{"compound": "gas-phase reaction Zr(NMe2)3(NEtMe) → Zr(NMe2)3 + NEtMe", "method": "a collision-limit estimate on r²SCAN-D4//PBE0-D3(BJ)", "remark": "not checked against measurements", "upper-bound log10 k(p→∞) at 200 °C, with k in s⁻¹": -17.9, "upper-bound log10 k(p→∞) at 300 °C, with k in s⁻¹": -11.4, "upper-bound log10 k(p→∞) at 400 °C, with k in s⁻¹": -6.8}